1. SrS3 in P-421m: mBEEF calculated E_gap 2.19 eV
2. Ge3SSeTe in Cm, (010) surface, 7.9 Å film: DFT (PBEsol) calculated E_gap 0.71 eV
3. LaIr2SnSb in P4/nmm, no. 129, (100) facet, 6.6 Å slab: HISS+SOC calculated E_gap 0.00 eV
4. ZrCoPt2 in I4/mmm, (100) surface, 7.8 Å film: PBEsol+DMFT calculated E_gap 0.00 eV
5. GeBiTe3 in P-31m, no. 162: HSE06+D3(BJ) calculated E_gap 0.35 eV
6. CaPtGe in Imm2, (100) surface, 10.8 Å film: DFT (PBEsol) calculated E_gap 0.00 eV
7. Zr4HfTaMo2C8 in C2/m: DFT (r2SCAN) calculated E_gap 0.00 eV
8. ScAlTe3 in R-3, no. 148: CAM-B3LYP calculated E_gap 3.08 eV
9. Hf3TiN in Amm2, no. 38: DFT (r2SCAN) calculated E_gap 0.00 eV
10. Y2PdPtAs2 in Pmc21, no. 26: hybrid DFT (HSE06) calculated E_gap 0.00 eV
11. NaNiO2 in Pmmn, (100) surface, 4.2 Å film: DFT (PBEsol) calculated E_gap 0.00 eV
12. Mn5B2Ga in I4/mcm, no. 140: PBEsol+DMFT calculated E_gap 0.00 eV
13. LiNbFeSn in F-43m, no. 216: DFT (r2SCAN) calculated E_gap 0.82 eV
14. TaIr2 in Cmmm, no. 65, (010) facet, 6.0 Å slab: SCAN+rVV10 calculated E_gap 0.00 eV
15. LiGaPb2O6 in P-31m, no. 162, (10-10) facet, 18.7 Å slab: DFT (PBEsol) (remark: doubtful: the gap is so narrow that the bands may be crossed or inverted) calculated E_gap 0.08 eV
16. ordered In0.4Al0.6P in R3m, no. 160, (11-20) facet, 8.0 Å slab: hybrid DFT (HSE06) calculated E_gap 2.02 eV